| formula | symmetry | system | theory | remark | result |
|---|---|---|---|---|---|
| GeS2 | Fdd2 | Fe substituting for Ge (site 1 of 2), 1 in 12 | PBEsol+U | - | total spin moment m_s of the cell 3.996 Bohr magnetons; largest local magnetic moment (spin contribution) 3.883 Bohr magnetons |
| 2H-YCuO2 | P63/mmc | Bi substituting for Cu, 1 in 8 | r2SCAN+D3(BJ) | doubtful: the moment doesn't fit the electron count, so bands are partly filled on this k-mesh | total spin moment m_s of the cell 1.774 Bohr magnetons; largest local magnetic moment (spin contribution) 0.240 Bohr magnetons |
| MnBaS2O8 | P321, trigonal | neutral Mn self-interstitial, 36-atom cell | r2SCAN-L | - | total spin moment m_s of the cell 18 Bohr magnetons; largest local magnetic moment (spin contribution) 4.305 Bohr magnetons |
| AgCu2BiF8 | I-4 | neutral Cu vacancy (site 1 of 2), 24-atom cell | r2SCAN+D3(BJ) | - | total spin moment m_s of the cell 5 Bohr magnetons; largest local magnetic moment (spin contribution) 0.777 Bohr magnetons |
| Fe3Al2Si3 | P-1 | Sb substituting for Si (6-fold site), 1 in 12 | r²SCAN | doubtful | total spin moment m_s of the cell 1 Bohr magnetons; largest local magnetic moment (spin contribution) 1.002 Bohr magnetons |
| Be2SSe | P-4m2 | P substituting for S, 1 in 16 | TASK | - | total spin moment m_s of the cell 1 Bohr magnetons; largest local magnetic moment (spin contribution) 0.242 Bohr magnetons |
| Sr2PbO4-type cadmium stannate | - | C on the O site (5-fold site), 1 in 16 | r2SCAN-L | - | total spin moment m_s of the cell 2 Bohr magnetons; largest local magnetic moment (spin contribution) 0.675 Bohr magnetons |
| ZnB2C8N8 | - | neutral C vacancy (site 1 of 2) in a sheet, 19-atom cell | GAM | - | total spin moment m_s of the cell 2 Bohr magnetons; largest local magnetic moment (spin contribution) 1.298 Bohr magnetons |
| ordered Mg0.75Hg0.25Te | P-43m, cubic | In on the Hg site, 1 in 4 | HSE06 | doubtful | total spin moment m_s of the cell 1 Bohr magnetons |
| ordered In0.5Ga0.5Se0.875Te0.125 | Pm, monoclinic | Pb on the In site (site 1 of 4), 12.5% Pb | LDA | doubtful | total spin moment m_s of the cell 0.179 Bohr magnetons; largest local magnetic moment (spin contribution) 0.047 Bohr magnetons |
| K2NiF4-type strontium orthotitanate | - | Na on the Sr site, 1 in 10 | r²SCAN | - | total spin moment m_s of the cell 1 Bohr magnetons; largest local magnetic moment (spin contribution) 0.118 Bohr magnetons |
| lanthanum copper indium oxide LaCu2InO4 | P-3m1, trigonal | neutral Cu-on-La antisite defect, 32-atom cell | GGA-PBEsol | - | total spin moment m_s of the cell 2 Bohr magnetons; largest local magnetic moment (spin contribution) 0.707 Bohr magnetons |
| quartz (silica) | P3_221, trigonal | Sb on the Si site, 16.7% Sb | r²SCAN | - | total spin moment m_s of the cell 1 Bohr magnetons; largest local magnetic moment (spin contribution) 0.234 Bohr magnetons |
| fergusonite yttrium tantalate | C2/c, monoclinic | Cu on the Ta site, 25% Cu | r²SCAN | - | total spin moment m_s of the cell 2 Bohr magnetons; largest local magnetic moment (spin contribution) 0.753 Bohr magnetons |
| Ba2Ca2PBiO | I4mm, tetragonal | neutral missing P atom, 35-atom cell | HSE06 | doubtful | total spin moment m_s of the cell 0.500 Bohr magnetons; largest local magnetic moment (spin contribution) 0.016 Bohr magnetons |
| Al5In2As5Sb2 | Cm, monoclinic | neutral missing Sb atom (site 2 of 2), 42-atom cell | r²SCAN | doubtful | total spin moment m_s of the cell 1 Bohr magnetons |